Relaxed structures from a DFT study of interstitial Li at the P core of the perfect 60° dislocation in InP (F-43m)

They can include metastable forms and reference structures, such as a clean host or a free molecule. Learned potentials proposed many of the starting structures, and made any amorphous part.

The defect in the dipole's cell (In288LiP288, charge +3), relaxed in r2SCAN:
577
Lattice="19.6787 -20.5315 -0.9592 23.5939 20.5315 0.4259 0 0 16.707" pbc="T T T"
P 25.767 -0.48 -0.333
P 23.948 -3.856 -0.053
In 19.05 -2.981 -0.074
In 26.36 -2.996 -0.05
P 16.696 -3.88 0.022
P 21.727 -7.266 0.121
P 29.099 -7.195 0.142
In 24.132 -6.416 0.093
P 31.585 -3.576 0.091
P 21.529 -17.548 0.195
In 23.978 -16.667 0.187
P 24.145 -14.105 0.218
In 19.349 -13.253 0.249
In 26.587 -13.275 0.238
P 19.392 -10.696 0.249
P 26.654 -10.69 0.198
In 21.788 -9.826 0.193
In 29.082 -9.801 0.223
In 16.911 -6.428 0.189
In 31.527 -6.229 0.193
In 16.812 -16.704 0.253
P 16.963 -14.153 0.32
P 14.546 -7.308 0.349
P 11.45 -0.663 0.272
In 14.623 -9.851 0.362
In 12.089 -3.12 0.354
In 34.212 -2.9 0.4
P 12.245 -10.708 0.511
In 9.824 -6.632 0.62
P 42.163 -0.482 0.56
In 37.475 0.424 0.6
P 7.414 -7.341 0.741
P 35.005 -0.424 0.683
P 9.827 -4.134 0.772
P 38.007 2.943 0.755
In 5.361 -2.953 0.899
In 33.455 4.059 0.928
In 35.862 7.3 0.871
P 33.447 6.568 0.986
P 6.07 -0.465 1.118
In 8.575 0.403 1.141
In 1.338 0.452 1.066
P 31.097 3.177 1.058
In 31.02 10.669 1.087
P 9.234 2.898 1.196
In 28.665 7.34 1.163
P 28.625 9.866 1.191
In 11.806 3.643 1.301
P 11.785 6.269 1.271
P 26.316 6.411 1.295
In 14.205 7.225 1.329
P 14.219 9.829 1.261
P 21.497 9.805 1.335
In 16.659 10.672 1.323
In 23.895 10.681 1.295
P 23.961 13.238 1.33
P 16.736 13.251 1.322
In 26.352 14.135 1.277
In 26.454 3.866 1.351
P 19.129 6.388 1.385
In 21.537 7.246 1.366
In 19.183 14.085 1.357
P 19.414 16.646 1.421
P 26.557 16.688 1.37
In 21.87 17.532 1.418
P 24.111 2.948 1.469
P 16.879 2.96 1.457
In 19.291 3.83 1.479
P 14.952 -0.536 1.57
P 22.152 -0.472 1.734
P 29.328 -0.428 1.715
In 17.305 0.418 1.666
In 24.525 0.417 1.716
P 20.282 -3.858 2.03
In 22.67 -2.997 2.001
In 31.43 0.853 2.015
P 27.692 -3.811 2.073
In 15.524 -3.017 2.111
In 30.133 -2.9 2.118
P 25.387 -7.254 2.191
In 20.498 -6.411 2.196
In 27.807 -6.386 2.212
P 17.946 -17.592 2.329
In 20.354 -16.67 2.282
P 20.53 -14.114 2.329
In 22.939 -13.237 2.299
P 23.001 -10.676 2.281
P 30.283 -10.726 2.326
In 18.197 -9.835 2.335
In 25.42 -9.826 2.271
P 18.116 -7.283 2.274
P 32.738 -7.169 2.305
In 15.812 -13.257 2.408
P 15.818 -10.716 2.427
In 35.211 -6.397 2.447
P 13.236 -3.977 2.437
In 13.369 -6.508 2.466
P 35.398 -3.82 2.495
In 11.053 -9.92 2.622
In 37.914 -3.005 2.551
In 41.02 0.414 2.648
P 11.018 -7.404 2.692
P 38.572 -0.499 2.678
In 6.289 -6.462 2.85
In 34.056 0.672 2.813
In 8.792 -3.193 2.893
In 36.955 3.91 2.854
P 37.018 6.438 2.941
P 6.393 -3.917 2.968
P 34.563 3.155 2.993
In 32.264 7.363 3.091
P 2.441 -0.442 3.169
In 4.883 0.463 3.161
P 5.485 2.978 3.244
In 29.922 4.039 3.159
P 29.874 6.548 3.237
P 32.224 9.879 3.16
P 9.543 -0.733 3.302
In 7.993 3.77 3.276
P 8.113 6.35 3.3
In 10.563 7.199 3.331
In 13.013 10.744 3.333
In 27.45 10.71 3.293
P 13.166 2.864 3.409
P 27.651 3 3.445
P 15.466 6.375 3.433
In 25.121 7.268 3.388
P 17.872 9.806 3.417
P 25.074 9.818 3.377
In 20.295 10.658 3.424
P 20.371 13.222 3.442
P 27.488 13.252 3.354
In 22.787 14.098 3.426
In 13.608 0.302 3.532
In 15.597 3.802 3.511
In 22.906 3.831 3.547
P 22.74 6.383 3.459
In 17.896 7.237 3.464
P 23.017 16.656 3.501
In 25.434 17.569 3.468
P 20.52 2.956 3.589
P 18.54 -0.469 3.798
P 25.763 -0.481 3.835
In 20.925 0.417 3.799
In 28.082 0.49 3.762
P 23.942 -3.857 4.111
In 19.078 -2.988 4.108
In 26.355 -2.997 4.121
P 16.731 -3.892 4.207
P 21.722 -7.266 4.288
P 29.099 -7.197 4.318
In 24.128 -6.417 4.264
P 31.585 -3.577 4.268
P 21.513 -17.542 4.368
In 16.814 -16.704 4.424
In 23.955 -16.649 4.358
P 24.136 -14.092 4.389
In 19.348 -13.256 4.421
In 26.576 -13.257 4.406
P 19.388 -10.699 4.416
P 26.649 -10.679 4.368
In 21.785 -9.827 4.365
In 29.081 -9.805 4.4
In 16.926 -6.44 4.367
In 31.527 -6.231 4.369
P 11.45 -0.656 4.416
P 16.96 -14.151 4.483
In 14.64 -9.904 4.532
P 14.58 -7.372 4.514
In 12.076 -3.136 4.548
In 34.214 -2.901 4.577
P 12.252 -10.731 4.686
P 42.129 -0.482 4.737
In 9.829 -6.633 4.802
In 37.482 0.423 4.776
P 7.418 -7.341 4.921
P 35.01 -0.425 4.858
P 38.008 2.944 4.928
P 9.815 -4.128 4.965
In 35.862 7.281 5.047
In 5.348 -2.998 5.079
In 33.454 4.05 5.104
In 8.329 0.372 5.219
In 1.285 0.466 5.247
P 31.097 3.169 5.232
P 33.446 6.557 5.161
P 5.923 -0.47 5.318
In 28.666 7.339 5.34
In 31.021 10.667 5.265
P 9.231 2.817 5.417
In 11.855 3.718 5.436
P 14.215 9.823 5.439
P 28.625 9.866 5.369
In 26.455 3.867 5.528
P 11.777 6.297 5.457
P 26.317 6.411 5.472
In 14.219 7.221 5.506
In 21.526 7.236 5.544
P 21.488 9.796 5.512
In 16.657 10.667 5.501
In 23.887 10.673 5.472
P 16.731 13.246 5.499
P 23.95 13.231 5.508
In 19.178 14.08 5.532
In 26.341 14.124 5.455
P 16.856 2.931 5.635
P 24.113 2.948 5.645
P 19.117 6.372 5.563
P 19.401 16.642 5.596
P 26.538 16.678 5.553
In 21.853 17.53 5.591
In 19.276 3.812 5.66
P 14.88 -0.566 5.798
In 17.266 0.385 5.848
P 22.173 -0.476 5.911
P 29.323 -0.432 5.889
In 24.54 0.418 5.893
P 20.304 -3.864 6.211
P 27.687 -3.812 6.246
In 22.688 -3.001 6.179
In 31.429 0.843 6.187
In 15.554 -3.034 6.289
In 30.129 -2.903 6.293
In 25.416 -9.825 6.448
P 25.382 -7.253 6.366
In 20.508 -6.417 6.374
In 27.804 -6.387 6.386
Li 11.08 0.91 6.413
P 17.941 -17.587 6.508
In 20.351 -16.669 6.466
P 20.525 -14.113 6.507
In 22.935 -13.236 6.48
P 22.996 -10.674 6.457
P 30.282 -10.727 6.504
In 18.204 -9.847 6.511
P 18.129 -7.295 6.451
P 32.737 -7.171 6.482
In 15.818 -13.281 6.585
P 15.831 -10.745 6.605
In 13.39 -6.603 6.615
In 35.211 -6.398 6.625
P 13.288 -4.073 6.55
P 35.398 -3.821 6.673
In 37.915 -3.004 6.732
In 11.054 -9.951 6.794
In 41.018 0.417 6.84
P 11.021 -7.436 6.863
P 38.57 -0.498 6.861
In 6.294 -6.456 7.027
In 34.056 0.668 6.988
In 36.954 3.902 7.032
In 8.821 -3.184 7.103
P 37.018 6.43 7.121
P 6.413 -3.905 7.154
P 34.562 3.15 7.17
P 2.384 -0.436 7.341
In 29.922 4.03 7.334
In 32.262 7.349 7.266
P 32.222 9.864 7.334
In 4.793 0.512 7.375
P 5.456 3.005 7.41
P 29.871 6.539 7.413
In 7.959 3.804 7.459
P 8.099 6.375 7.457
In 10.552 7.198 7.541
In 13.012 10.742 7.514
In 27.45 10.712 7.469
P 27.491 13.256 7.531
P 13.077 2.762 7.618
P 27.65 2.996 7.621
P 15.441 6.334 7.615
P 22.74 6.383 7.634
In 17.878 7.212 7.642
In 25.121 7.268 7.563
P 17.859 9.786 7.594
P 25.074 9.819 7.553
In 20.283 10.646 7.601
P 20.36 13.212 7.618
In 22.774 14.092 7.602
In 25.399 17.571 7.64
P 9.661 -0.758 7.695
In 15.562 3.754 7.69
In 22.908 3.831 7.721
P 22.993 16.651 7.675
P 20.523 2.953 7.764
In 13.803 0.254 7.946
In 28.085 0.487 7.941
P 18.561 -0.474 7.962
P 25.766 -0.483 8.015
In 20.942 0.415 7.966
P 23.946 -3.859 8.295
In 19.102 -2.991 8.286
In 26.359 -2.999 8.301
In 24.13 -6.419 8.444
P 16.761 -3.909 8.377
P 31.584 -3.577 8.443
P 26.648 -10.677 8.544
In 21.785 -9.828 8.546
P 21.724 -7.268 8.472
P 29.097 -7.194 8.493
In 16.938 -6.461 8.543
In 31.526 -6.229 8.545
P 21.513 -17.543 8.552
In 16.812 -16.703 8.609
In 23.955 -16.65 8.554
P 24.135 -14.091 8.571
In 19.348 -13.256 8.603
In 26.575 -13.257 8.585
P 19.388 -10.699 8.601
In 29.079 -9.801 8.577
P 16.959 -14.15 8.673
In 14.65 -9.938 8.707
P 14.598 -7.41 8.685
In 12.152 -3.485 8.697
In 34.212 -2.901 8.754
P 11.587 -0.968 8.79
P 12.252 -10.736 8.869
P 42.137 -0.48 8.928
In 9.816 -6.709 8.977
P 35.006 -0.425 9.037
In 37.477 0.423 8.957
P 7.399 -7.371 9.095
P 9.806 -4.209 9.146
P 38.007 2.943 9.109
In 5.312 -2.953 9.225
In 35.861 7.276 9.227
In 33.454 4.048 9.282
P 33.444 6.555 9.34
P 5.924 -0.436 9.43
P 31.096 3.169 9.411
In 31.011 10.64 9.437
In 1.301 0.461 9.458
In 8.337 0.457 9.499
In 28.661 7.327 9.514
P 28.614 9.852 9.544
P 9.165 2.902 9.56
P 11.769 6.248 9.631
P 26.312 6.405 9.648
P 14.212 9.813 9.614
In 23.887 10.676 9.647
In 26.337 14.131 9.626
In 11.751 3.624 9.675
In 26.453 3.861 9.703
P 19.12 6.38 9.74
In 14.194 7.206 9.686
In 21.53 7.24 9.719
P 21.489 9.799 9.688
In 16.653 10.662 9.677
P 16.731 13.243 9.676
P 23.948 13.233 9.682
In 19.177 14.08 9.711
P 26.517 16.687 9.714
P 16.86 2.941 9.817
P 24.111 2.944 9.821
In 19.282 3.824 9.83
P 19.405 16.642 9.777
In 21.858 17.531 9.779
In 17.381 0.417 10.04
P 15.028 -0.563 10.057
P 22.169 -0.476 10.093
P 29.325 -0.432 10.068
In 24.537 0.415 10.07
P 20.303 -3.864 10.401
P 27.689 -3.812 10.425
In 22.688 -3.001 10.362
In 31.428 0.846 10.369
P 25.384 -7.254 10.545
In 15.612 -3.067 10.467
In 30.131 -2.903 10.471
In 20.352 -16.668 10.649
P 22.998 -10.674 10.638
In 25.418 -9.825 10.627
P 18.127 -7.293 10.64
In 20.508 -6.419 10.556
In 27.805 -6.387 10.565
P 17.941 -17.587 10.69
P 20.527 -14.112 10.688
In 22.937 -13.236 10.663
P 30.284 -10.723 10.676
In 18.201 -9.846 10.695
P 32.738 -7.168 10.657
P 13.391 -4.188 10.738
In 15.816 -13.269 10.774
P 15.823 -10.73 10.807
In 13.429 -6.703 10.816
In 35.212 -6.396 10.801
P 35.399 -3.82 10.85
In 37.915 -3.004 10.911
In 11.05 -9.956 10.98
P 11.029 -7.44 11.049
P 38.569 -0.497 11.04
In 41.017 0.417 11.024
P 11.467 -0.932 11.119
In 6.263 -6.489 11.194
In 8.673 -3.221 11.2
In 34.055 0.669 11.168
In 36.955 3.904 11.212
P 6.301 -3.945 11.299
P 34.562 3.151 11.35
P 37.019 6.431 11.302
In 32.26 7.35 11.446
P 9.348 -0.737 11.504
P 2.458 -0.438 11.534
In 29.921 4.032 11.512
P 32.218 9.865 11.513
In 4.907 0.475 11.58
P 5.471 2.997 11.598
In 7.961 3.824 11.646
P 8.101 6.392 11.644
P 29.87 6.541 11.59
In 27.442 10.699 11.645
In 10.561 7.201 11.702
In 25.12 7.263 11.741
P 25.066 9.812 11.73
In 13.013 10.745 11.687
P 27.465 13.239 11.704
P 13.126 2.902 11.807
P 27.65 2.997 11.798
P 15.46 6.374 11.79
P 22.739 6.382 11.81
In 17.893 7.235 11.82
P 17.87 9.804 11.772
In 20.293 10.658 11.778
P 20.37 13.221 11.796
In 22.785 14.099 11.781
In 25.43 17.578 11.831
P 20.522 2.955 11.938
In 15.592 3.804 11.882
In 22.908 3.831 11.897
P 23.016 16.657 11.857
In 13.635 0.402 11.956
In 28.085 0.488 12.118
P 18.575 -0.47 12.17
P 25.766 -0.483 12.194
In 20.953 0.421 12.158
P 23.947 -3.86 12.476
In 19.101 -2.99 12.479
In 26.359 -2.998 12.479
In 24.132 -6.421 12.624
P 16.755 -3.898 12.593
P 31.585 -3.576 12.621
In 12.059 -3.26 12.638
P 21.519 -17.544 12.73
In 23.963 -16.655 12.731
P 26.65 -10.672 12.725
In 21.787 -9.828 12.726
P 21.725 -7.268 12.653
P 29.1 -7.194 12.67
In 16.934 -6.45 12.731
In 31.528 -6.228 12.722
In 16.812 -16.7 12.788
P 24.141 -14.095 12.75
In 19.349 -13.255 12.783
In 26.578 -13.25 12.769
P 19.39 -10.698 12.781
In 29.083 -9.801 12.752
P 16.96 -14.147 12.855
In 14.646 -9.912 12.92
P 14.591 -7.381 12.937
In 34.213 -2.9 12.932
P 12.255 -10.732 13.052
In 9.838 -6.6 13.138
P 42.154 -0.479 13.101
In 37.476 0.425 13.136
P 35.006 -0.424 13.216
P 7.427 -7.322 13.264
P 9.783 -4.069 13.262
P 38.007 2.945 13.288
In 5.368 -2.941 13.433
In 35.862 7.279 13.407
In 33.453 4.051 13.46
P 33.445 6.558 13.519
P 6.146 -0.454 13.617
In 1.324 0.456 13.626
P 31.095 3.172 13.589
In 31.028 10.681 13.616
In 8.665 0.425 13.706
P 9.24 2.928 13.723
In 28.67 7.345 13.693
P 28.631 9.873 13.72
P 11.783 6.295 13.809
P 26.321 6.415 13.825
P 14.22 9.833 13.791
In 23.892 10.68 13.826
In 26.348 14.139 13.809
In 11.804 3.689 13.881
In 26.458 3.87 13.88
P 19.124 6.382 13.916
In 14.211 7.23 13.866
In 21.532 7.243 13.897
P 21.494 9.803 13.865
In 16.66 10.674 13.855
P 23.958 13.239 13.861
P 16.736 13.253 13.852
In 19.183 14.085 13.888
P 26.56 16.695 13.902
P 24.115 2.95 13.997
P 16.866 2.958 13.995
In 19.288 3.822 14.01
P 19.412 16.647 13.953
In 21.867 17.533 13.954
P 14.86 -0.537 14.086
P 29.323 -0.431 14.246
In 17.255 0.414 14.175
P 22.179 -0.473 14.275
In 24.545 0.421 14.251
In 22.689 -2.999 14.542
In 31.426 0.848 14.546
P 20.304 -3.861 14.586
P 27.69 -3.812 14.603
In 15.486 -3.033 14.619
In 30.131 -2.902 14.648
P 25.386 -7.256 14.726
In 20.508 -6.415 14.736
In 27.807 -6.387 14.742
In 20.357 -16.669 14.823
In 22.942 -13.239 14.839
P 23.001 -10.677 14.816
In 25.421 -9.828 14.809
P 18.128 -7.288 14.822
P 32.74 -7.164 14.834
P 17.946 -17.588 14.865
P 20.531 -14.113 14.865
P 30.285 -10.715 14.856
In 18.203 -9.839 14.874
P 13.163 -3.92 14.867
In 15.815 -13.266 14.956
P 15.829 -10.728 14.997
In 13.354 -6.468 14.978
In 35.214 -6.393 14.979
P 35.402 -3.817 15.027
In 11.053 -9.911 15.143
In 37.919 -3.003 15.086
P 11.014 -7.39 15.21
P 38.574 -0.497 15.215
In 41.023 0.416 15.193
In 34.052 0.671 15.345
In 6.291 -6.456 15.377
In 8.786 -3.165 15.437
In 36.953 3.907 15.389
P 6.396 -3.912 15.496
P 34.561 3.153 15.527
P 37.019 6.435 15.481
In 32.265 7.367 15.62
P 2.5 -0.441 15.689
In 4.973 0.451 15.708
In 29.923 4.04 15.689
P 32.226 9.884 15.688
P 9.578 -0.733 15.805
P 5.493 2.984 15.764
In 7.985 3.805 15.813
P 8.113 6.379 15.817
P 29.875 6.55 15.768
In 27.453 10.713 15.821
In 10.567 7.211 15.884
In 25.124 7.269 15.917
P 17.874 9.809 15.948
P 25.077 9.82 15.906
In 13.015 10.751 15.865
P 27.491 13.255 15.881
P 13.159 2.866 15.963
P 27.652 3.002 15.976
P 15.467 6.381 15.967
P 22.744 6.385 15.987
In 17.897 7.24 15.996
In 20.296 10.661 15.955
P 20.374 13.225 15.973
In 22.79 14.101 15.957
P 23.024 16.659 16.031
In 25.44 17.579 16.001
In 13.606 0.307 16.121
P 20.526 2.958 16.116
In 15.583 3.807 16.055
In 22.91 3.832 16.074
P 18.526 -0.46 16.303
In 20.917 0.417 16.314
In 28.086 0.492 16.298
